Compound & Space group & System & Theory & Remark & Specific surface energy [J m-2] \\
\hline
Ca3Zn2S5 (101) surface & Pnma & - & r²SCAN & - & 1.16 \\
AlPO4 & P4/m & (301) surface & r²SCAN & perhaps lowered by a distortion & 0.35 \\
Ta6NbBi (001) surface & Pmm2 & - & r²SCAN & - & 2.16 \\
La2HfO5 (021) surface & Cmc21 & - & r²SCAN & - & 0.90 \\
LiNbO3-type FeInO3 & R3c & (11-20) surface & r²SCAN & - & 1.38 \\
zincblende CoN (331) surface & - & - & r²SCAN & - & 1.51 \\
CaSc2O4 & Cmcm & (001) surface & r²SCAN & - & 1.33 \\
Cs12TiPb5Sn3S4 (01-1) surface & P1 & - & r2SCAN+rVV10 & may be polar & 0.26 \\
In10SnS14 (102) surface & Pm & - & r2SCAN+rVV10 & may be polar & 0.51 \\
CsKCu4F12 & I-4m2 & (110) surface & r²SCAN & - & 0.50 \\
LiCo2Si & Fm-3m & (331) surface, no spin & r²SCAN & - & 2.36 \\
orthorhombic CoSe2 (110) surface & - & - & r²SCAN & - & 0.61 \\
NaFe4In2SbO12 (10-14) surface & R3 & - & r2SCAN+U & - & 1.29 \\
Mn5GeB2 (102) surface & I4/mcm & - & r²SCAN & - & 1.95 \\
Nd3Tb3CrBiTe & P-6 & (10-10) surface & PBEsol & - & 0.88 \\
Nb15Al3Sn2 (120) surface & P42/m & - & r²SCAN & - & 2.14 \\